Formula & Symmetry & Case & Method & Remark & Result \\
\hline
tetragonal TaNi$_{2}$Si$_{2}$ & I4/mmm & - & MACE-MPA-0 (machine-learned potential) & without LO-TO splitting & top zone-centre optical mode 532 1/cm \\
orthorhombic SrCdZn$_{2}$Sn & Imm2 & - & DFT-r2SCAN & - & near-Fermi-level density of states (DOS, window half-width ≈ 0.2 eV) 0.357 states/eV per atom; unscreened plasma energy averaged over polarisation directions 5.470 eV; orientation-averaged ρλ product 14.79 10⁻¹⁶ Ω m² \\
Pd2Al & C2/m & - & PET-OMAD-S (machine-learned potential) & - & formation energy -0.7 eV/atom \\
rhombohedral SnIrF$_{6}$ & R$\bar{3}$ & - & DFT-PBEsol & - & formation energy -1.8 eV/atom \\
CsK2AsO4 & I-42m & at 2.5 GPa & DFT-r2SCAN & without LO-TO splitting & top zone-centre optical mode 805 1/cm \\
rhombohedral ordered LiCd$_{0.5}$Zn$_{0.5}$As & R3m & - & M06-SX & - & theoretical lowest direct bandgap 1.068 eV \\
rhombohedral SnB$_{2}$TiO$_{6}$ & R$\bar{3}$ & under biaxial strain of -1.6% in the (11$\bar{2}$0) plane & DFT (LDA) & - & theoretical bandgap 1.8 eV \\
trigonal SnVS$_{3}$Se & P3m1 & - & DFT (LDA) & - & formation energy -0.5 eV/atom \\